{"formula": "monoclinic hafnium(IV) oxide", "case": "Hf self-interstitial, charge -1, spin 1/2, about C1 symmetry, nucleus: O with 4 Hf at 2.14 to 2.28 Å, 3.55 Å from the atom with the most spin", "xc": "DFT-HSE06", "spin-up minus spin-down p occupation in the atom's PAW sphere [electrons]": 0.013}
{"formula": "low quartz (silicon(IV) oxide)", "case": "Sn-for-Si substitution complexed with a F interstitial, charge 0, spin 1/2, about C1 symmetry, nucleus: O with 1 Si at 1.68 Å and 1 Sn at 2.07 Å, with the most spin", "xc": "DFT-HSE06", "remark": "HSE06, which gave the structure, may spread the hole too far", "spin-up minus spin-down p occupation in the atom's PAW sphere [electrons]": 0.598}